Calculated properties

According to LAK on r2SCAN geometries, an O atom (bonded to 1 In and 2 Ga; 2.70 Å from the defect) at an O vacancy holding one H (charge +1; as H on metal; the missing O was bonded to 2 Ga and 1 Zn; nearest metals Ga at 1.9 Å, Zn at 2.7 Å, Ga at 3.1 Å, Zn at 3.2 Å and Ga at 3.3 Å) in low-density amorphous structure of InGaZnO$_{4}$ at 5.24 grams per cubic centimetre (remark: such values missed their lab check; a learned potential made the glass) has a quadrupole coupling C_Q of ¹⁷O of 5.44 MHz.